DFT results

pristine NiSi(010) in the Pnma setting with b as the smallest lattice parameter, surface Ni atom (bonded to 5 Si, and to C and Ni of the adsorbate; 0.3 Å above the adsorbate-free surface's top heavy atom) beside intact adsorbed Ni(CO)4, θ = 0.89 nm⁻²; r2SCAN+rVV10 (remark: the thin slab distorts; the surface is metastable, as it has a lower form; partly dissociated, with a bond stretched by over 18%; at best metastable, as a reacted form is lower); shortest bond length Ni-Si: 2.34 Å; longest bond length Ni-Si: 2.68 Å; bond length Ni-C (to the adsorbate): 1.86 Å; bond length Ni-Ni (to the adsorbate): 2.52 Å